DFT results

Task: estimate the r2SCAN+rVV10 result for Sr3Ca3SnS8 [#166].
Answer: volume 26.0 Å³ per atom

Q: What does r2SCAN+rVV10 give for PdS2O5 [#63]?
A: The volume is 14.2 Å³ per atom.

Task: estimate the r2SCAN result for Y2NiRuZn [#44].
Answer: volume 19.1 Å³ per atom

Q: What does r2SCAN give for Y3MgNi8 [#160]?
A: The volume is 14.5 Å³ per atom.

Q: What does r2SCAN give for Hf6BBi2 [#189]?
A: The volume is 20.6 Å³ per atom.

Task: estimate the r2SCAN result for CoRh [#187].
Answer: volume 12.6 Å³ per atom

Task: estimate the r2SCAN+rVV10 result for Sn6As2Te3Se [C2/m].
Answer: volume 27.7 Å³ per atom

Task: estimate the r2SCAN+U+rVV10 result for NaTi2Cl7 [P21/m].
Answer: volume 25.4 Å³ per atom

Task: estimate the r2SCAN result for Ru2ZnGa2 [#127].
Answer: volume 14.5 Å³ per atom

Task: estimate the r2SCAN result for TmZn5 [#194].
Answer: volume 16.3 Å³ per atom

Q: What does r2SCAN give for Rb2PtF4 [#123]?
A: The volume is 20.9 Å³ per atom.

Q: What does r2SCAN+rVV10 give for Fr2O2 [#71]?
A: The volume is 27.5 Å³ per atom.